Calculated properties

Re2Ga3 in I4/mmm by optB86b-vdW => mean atomic volume 14.6 Å3/atom